Simulation summary

Q: What does PBEsol give for CrRhAs (10$\bar{1}$0) (P$\bar{6}$2m) (22.1 Å film) (remark: not the ground state)?
A: The D(E) averaged from about 0.2 eV below to about 0.2 eV above E$_F$ is 0.892 states/eV per atom, the electron spin polarization in an energy window around E$_F$ is 34.62 % and the highest spin moment of any atom is 3.319 Bohr magnetons.

Q: What does PBEsol give for the (010) surface of MgCd2Zn2S5 (Cm) (3.9 Å film)?
A: The surface formation energy is 0.4 J m⁻².

Q: What does OFR2 give for CaPtAs (P$\bar{6}$m2)?
A: The D(E) averaged from about 0.2 eV below to about 0.2 eV above E$_F$ is 0.454 states/eV per atom and the ⟨v$_F$⟩ is 6.100 10⁵ m/s.

Task: estimate the r2SCAN result for lead at the indium position (Pb$_\text{In}$) in Zr$_2$InN MAX phase (1 in 8).
Answer: unit cell dimension a 3.292 angstrom